Simulation summary

compound	symmetry	system	method	remark	unpaired electrons (charge +3)	unpaired electrons (charge +2)	unpaired electrons (charge +1)	unpaired electrons (charge 0)	unpaired electrons (charge -1)	unpaired electrons (charge -2)
NaLi3SiO4	I41/a	vacancy on the Si sublattice	r²SCAN with HSE06 band edges	further charges may be stable	1	0.00	1	0.00	1	0.00